DFT results

Within PBE, PtCuSn$_{2}$ in P$\bar{3}$m1 is found to have a theoretical band gap of 0.00 eV. Within PBEsol, Si5C4Ge in Cm (+1.6% biaxial strain in the (001) plane) is found to have a volume of 12.2 Å³ per atom. BaCuPbO$_{4}$ in I4mm (in the unit cell of SrCuPbO$_{4}$) was studied in r2SCAN, where its density of states within about 0.2 eV of the Fermi level equals 0.312 states/eV per atom. ZrTaNb$_{4}$N$_{6}$ in C2/m (pressurized to 7.5 GPa) was studied in PET-OMat-S (machine-learned potential), where its volume equals 10.9 Å³ per atom. LaSc2N3 in P-3m1 was studied in MACE-MPA-0 (machine-learned potential), where its elastic constant C44 equals 107.9 GPa. Within PET-OMAD-S (machine-learned potential), BaCu$_{2}$As$_{2}$ in I4/mmm is found to have a volume of 19.9 Å³ per atom. RuCo$_{2}$PdSi$_{8}$ in P4/mmm was studied in PBE, where its formation energy equals -0.37 eV per atom. tetragonal perovskite BaTiO$_{3}$ (pressurized to 7.5 GPa) was studied in PBE, where its lowest optical phonon at the zone centre (negative if imaginary) equals -108.0 cm⁻¹.